First-principles data

## Na2YBiTe3Se (Pm), -1% biaxial strain in the (010) plane
PBEsol results
remark: without LO-TO splitting
ω$_{max}$(Γ): 179 cm⁻¹

## Sc3AlN4 (Pm-3m), at 2 GPa
r2SCAN results
remark: without LO-TO splitting
ω$_{max}$(Γ): 585 cm⁻¹

## MgZnHgO$_{3}$ (P2/m), -2% uniaxial strain along [001]
r2SCAN results
remark: without LO-TO splitting
ω$_{max}$(Γ): 690 cm⁻¹

## A15 V3Ga (Pm-3n), -3% biaxial strain in the (001) plane
r2SCAN results
remark: without LO-TO splitting
ω$_{max}$(Γ): 284 cm⁻¹

## CaGeTe$_{2}$ (R-3m)
PBEsol results
remark: without LO-TO splitting
ω$_{max}$(Γ): 195 cm⁻¹

## ordered Mg$_{0.5}$Cd$_{0.5}$GeAs$_{2}$ (I-4)
HSE06 results
remark: without LO-TO splitting
ω$_{max}$(Γ): 294 cm⁻¹

## BaMnAs (P4/nmm)
SevenNet-0 (machine-learned potential) results
remark: doubtful: it relaxed to a cell whose proportions differ from the given one's by over 8%; without LO-TO splitting
ω$_{max}$(Γ): 156 cm⁻¹

## LaPt$_{2}$Al$_{3}$ (P6/mmm)
r2SCAN results
remark: without LO-TO splitting
ω$_{max}$(Γ): 399 cm⁻¹